Simulation summary

At the r2SCAN meta-GGA level, monoclinic Zr4Co2Zn5 (#10) shows a Zn–Zn nearest-neighbor distance of 2.51 Å, a minimum zirconium–cobalt bond distance d_min of 2.55 Å and a minimum cobalt–zinc bond distance d_min of 2.59 Å.
According to r2SCAN meta-GGA, monoclinic Bi2MgMnS4Cl2 (#12) has a minimum manganese–sulfur bond distance d_min of 2.50 Å, a minimum magnesium–chlorine bond distance d_min of 2.57 Å, a minimum magnesium–sulfur bond distance d_min of 2.57 Å and a minimum bismuth–sulfur bond distance d_min of 2.61 Å.